DFT results

PBEsol gives Ni₂Pd₄Ge₃ [Amm2, no. 38] (biaxial ε∥ = +2%, (001) plane) a DOS within ~0.2 eV of EF of 0.330 states/eV per atom, a strain energy of 5.437 meV per atom and a mean in-plane normal stress in the tension-positive convention of 3.317 GPa.